compound; space group; case; method; remark; result; experiment
Fe3CoB4; No. 6; -; DFT-r2SCAN; -; E_form -0.24 eV per atom; -
CaMn2As2; No. 164; -; DFT-r2SCAN; -; cell volume per atom 21.5 Å³/atom; -
Fe9Co2; No. 12; u: 6.6, double counting: fixed, bands: pbesol, kelvin: 600; PBEsol+DMFT at 600 K with U = 6.6 eV and a fixed double counting; -; share of the density of states projected onto magnetic ions at the poorer gap edge in dynamical mean-field theory (0 if there is no gap or a wide band sets it) 0.00 %; -
LuPtIn; P-62m; -; DFT-r2SCAN; -; E_form -1.09 eV per atom; -
ScIn; No. 123; -; DFT-r2SCAN; -; E_form -0.56 eV per atom; -
Co2ZnSi; No. 123; -; DFT-r2SCAN; -; "density 8.05 g/cm³; energy relative to the most stable decomposition products -4 meV atom⁻¹; cohesive energy 4.17 eV per atom; DOS at EF 0.24 per eV per atom"; -
YRhGa; No. 62; -; DFT-r2SCAN; -; incompressibility 118 GPa; -
Nb3Te4; P63/m; (10-10) surface; DFT-r2SCAN; -; surface formation energy 0.49 J/m^2; -
HfCo2Si2; No. 139; -; the RPA on the bulk modulus (on r²SCAN's orbitals); -; RPA bulk modulus 192 GPa; -
yavapaiite-type BaTi(PO4)2; -; -; DFT-r2SCAN; -; net magnetization 0.00 μ_B/atom; -
K5Te3; I4/m; compare: mixture; LDA against the same mixture relaxed again; -; LDA energy relative to the mixture of competing phases -21 meV atom⁻¹; -
Ta3Al2C; No. 213; -; DFT-r2SCAN; -; incompressibility 219 GPa; -
Mg2BN2Br; No. 15; -; diffusion Monte Carlo on cohesion (with LDA's fixed nodes, against r²SCAN); -; change in cohesive energy on going from DFT to diffusion QMC -0.03 eV per atom; -
Sc2Ni2Sn; No. 65; -; DFT-r2SCAN; -; relative mass taken up as H2 in the first step 0.41 %; -
K3SbS3 (potassium thioantimonite); No. 198; (100)-oriented surface; r²SCAN+rVV10; -; ionization potential (IP) 4.22 eV; -
byströmite (magnesium antimonate); -; -; DFT-r2SCAN; -; "modulus of rigidity 107 GPa; Young's modulus of elasticity 270 GPa"; -
BaSr2Y2Cu2PtO10; No. 8; -; r²SCAN+U; -; "density 6.51 g/cm³; energy relative to the most stable decomposition products 14 meV atom⁻¹"; -
CaCu4In; No. 216; -; the RPA on formation and cohesion (on r²SCAN's orbitals); -; cohesive energy in the random-phase approximation 3.03 eV per atom; -
NaPF6 (sodium hexafluorophosphate); No. 225; -; DFT-r2SCAN; -; net magnetization 0.00 μ_B/atom; -
CaZn; No. 63; -; DFT-r2SCAN; -; "modulus of rigidity 15 GPa; Young's modulus of elasticity 39 GPa"; -
Na2CN2; C2/m; (001) surface; DFT-r2SCAN; -; surface formation energy 0.41 J/m^2; -
Th4Ge3N2; No. 12; (10-1)-oriented surface; DFT-r2SCAN; -; surface formation energy 1.12 J/m^2; -
Sm2Ir2Al; No. 71; -; DFT-r2SCAN; 4f moments left out; net magnetization 0.00 μ_B/atom; -
NbSi; No. 63; (111)-oriented surface; DFT-r2SCAN; -; WF 4.45 eV; -
Ac3CoO6; Cmc21; -; DFT-HSE06; -; computed min. direct gap 3.26 eV; -
Ca10Si3O12(SO4)3F2; Pm; -; DFT-r2SCAN; -; "density 3.14 g/cm³; energy relative to the most stable decomposition products 14 meV atom⁻¹; cohesive energy 5.68 eV per atom"; Ca10Si3O12(SO4)3F2 (fluorellestadite, P63/m): density = 3.106 g/cm³ (calculated from X-ray cell)
SrPt4Ge2; No. 136; -; DFT-r2SCAN; -; E_form -0.70 eV per atom; -
double perovskite Ba2MnMoO6; No. 225; -; DFT-r2SCAN; -; "density 6.32 g/cm³; energy relative to the most stable decomposition products -17 meV atom⁻¹; cohesive energy 5.68 eV per atom"; -
Cr3Al; No. 166; -; DFT-r2SCAN; -; cell volume per atom 13.3 Å³/atom; -
Ga2Si2O7; No. 15; -; DFT-HSE06; -; computed min. direct gap 5.94 eV; -
Rh6Ga5; No. 139; reaction: release_Ga; the RPA on a reaction (on r²SCAN's orbitals); -; ΔE_RPA for Ga(s) release 1.45 eV per Ga atom; -
Li2MgH4; No. 55; -; r²SCAN+rVV10; -; E_form -0.37 eV per atom; -